Simulation summary

crystal	system	functional	remark	result
substitutional Sn at a site 2.2 Å below the Ir(111) surface	-	rev-vdW-DF2	this method missed its lab check on pure metals	ΔE_sub for host + α-Sn(s) → Sn-substituted host + Ir(s) 0.50 eV; segregation energy E_seg with respect to the same type of site at a depth of 4.4 Å (negative if this site is favoured) -0.27 eV
TaSi2(10-12) slab with one W atom substituted at the Ta site 0.8 Å below its Si-terminated surface	-	r2SCAN+rVV10 on rescaled rev-vdW-DF2 geometries	the same calculation in rev-vdW-DF2 missed its lab check on pure metals	W-for-Ta substitution energy vs. solid tungsten and tantalum 0.45 eV; segregation energy E_seg with respect to the same type of site at a depth of 4.2 Å (negative if this site is favoured) -0.20 eV
Br in place of one Sc atom 2.6 Å below the Al/Sc-terminated Al3Sc(111) surface	Br relaxes off the site	RPBE on rescaled rev-vdW-DF2 geometries	the same calculation in rev-vdW-DF2 missed its lab check on pure metals	reaction energy for substituting Br for Sc, consuming HBr(g) and yielding ½ H2(g) and Sc(s) 3.53 eV; segregation energy E_seg with respect to the same type of site at a depth of 4.9 Å (negative if this site is favoured) -1.36 eV
Si-for-Ru substitution in amorphous Ru37Ta37N26	sample mean, one value per site	r²SCAN	not checked against measurements; a learned potential made the glass; only 2 sites gave a value	E_sub (vs. bulk Si and bulk Ru) -0.36 eV
Mg substituting for one Ni atom at a depth of 1.7 Å in Ni/Si-terminated NiSi(111)	off-site relaxation of Mg, indices for a cell with b < a < c	BEEF-vdW on rescaled rev-vdW-DF2 geometries	the same calculation in rev-vdW-DF2 missed its lab check on pure metals; a host atom moved far off its site; metastable, as a structure with a displaced host atom lies lower	Mg_Ni defect formation energy (μ_Mg from solid Mg, μ_Ni from ferromagnetic bulk Ni) 1.69 eV; segregation energy E_seg with respect to the same type of site at a depth of 4.0 Å (negative if this site is favoured) -0.72 eV
Cl in place of one Si atom in the top plane of the Si-terminated MnP-type RhSi(011) surface	off-site relaxation of Cl, indices for a cell with b < a < c	rev-vdW-DF2	this method missed its lab check on pure metals; metastable, as the impurity lies lower away from the site	reaction energy for substituting Cl for Si, consuming HCl(g) and yielding ½ H2(g) and Si(s) 0.93 eV; segregation energy E_seg with respect to the same type of site at a depth of 4.2 Å (negative if this site is favoured) -2.41 eV
one Ga atom filling a single Mo vacancy 5.0 Å beneath the Si-terminated (112) facet of tetragonal-phase MoSi2	-	BEEF-vdW on rescaled rev-vdW-DF2 geometries	the same calculation in rev-vdW-DF2 missed its lab check on pure metals	formation energy of substitutional Ga at the Mo site relative to GaH3(g) − 3/2 H2(g) and Mo(s) 2.43 eV
substitutional Cl on the Ti site 4.5 Å below the Si-terminated C49-TiSi2(021) surface	axes a < c < b, Cl relaxes off the site	RPBE on rescaled rev-vdW-DF2 geometries	the same calculation in rev-vdW-DF2 missed its lab check on pure metals; the real surface would probably be partly covered by its own adatoms; a host atom moved far off its site	reaction energy for substituting Cl for Ti, consuming HCl(g) and yielding ½ H2(g) and Ti(s) 5.84 eV
substitutional Br at a site 4.6 Å below the Nb(110) surface	-	RPBE on rescaled rev-vdW-DF2 geometries	the same calculation in rev-vdW-DF2 missed its lab check on pure metals	reaction energy for substituting Br for Nb, consuming HBr(g) and yielding ½ H2(g) and Nb(s) 2.20 eV
substitutional Ge at a site 3.6 Å below the Cu(100) surface	-	rev-vdW-DF2	this method missed its lab check on pure metals	Ge-for-Cu substitution energy vs. solid germanium and copper 0.01 eV; segregation energy E_seg with respect to the same type of site at a depth of 5.4 Å (negative if this site is favoured) 0.02 eV
substitutional Pt on one Al site 5.3 Å below the Al-terminated Al3Ta(110) surface	-	RPBE on rescaled rev-vdW-DF2 geometries	the same calculation in rev-vdW-DF2 missed its lab check on pure metals	Pt-for-Al substitution energy vs. solid platinum and aluminum -0.79 eV
substitutional Ru on one Si site 6.1 Å below the Si-terminated CoSi2(111) surface	-	BEEF-vdW on rescaled rev-vdW-DF2 geometries	the same calculation in rev-vdW-DF2 missed its lab check on pure metals; the thin clean slab is slightly more stable with its upper planes slid	Ru-for-Si substitution energy vs. solid ruthenium and silicon 0.37 eV
substitutional Sb at a site 2.2 Å below the W(110) surface	-	BEEF-vdW on rescaled rev-vdW-DF2 geometries	the same calculation in rev-vdW-DF2 missed its lab check on pure metals	formation energy of substitutional Sb at the W site relative to SbH3(g) − 3/2 H2(g) and W(s) 1.02 eV; segregation energy E_seg with respect to the same type of site at a depth of 4.4 Å (negative if this site is favoured) 0.18 eV
Ge on Ru's site in amorphous Ru50Ta50	mean over sites	r²SCAN	not checked against measurements; a learned potential made the glass; only 2 sites gave a value	E_sub (vs. bulk Ge and bulk Ru) -0.36 eV
substitutional P at the Cu site 3.5 Å below the Al-terminated θ-CuAl2(001) surface	-	BEEF-vdW on rescaled rev-vdW-DF2 geometries	the same calculation in rev-vdW-DF2 missed its lab check on pure metals	formation energy of substitutional P at the Cu site relative to PH3(g) − 3/2 H2(g) and Cu(s) 0.96 eV
one Sn atom filling a single Rh vacancy 4.3 Å beneath the Al/Rh-terminated (110) facet of RhAl	-	BEEF-vdW on rescaled rev-vdW-DF2 geometries	the same calculation in rev-vdW-DF2 missed its lab check on pure metals	ΔE_sub for host + α-Sn(s) → Sn-substituted host + Rh(s) 4.49 eV